{"compound": "TiW", "space_group": "Cmmm", "method": "r2SCAN", "minimal coincident interface area (MCIA) with AlN(0001) at 2% tolerance [Å²]": 42, "misfit strain for the best simple lattice match to AlN(0001) [%]": 15.3}
{"compound": "Ti5N2", "space_group": "C2/c", "method": "r2SCAN", "minimal coincident interface area (MCIA) with AlN(0001) at 2% tolerance [Å²]": 201, "misfit strain for the best simple lattice match to AlN(0001) [%]": 8.5}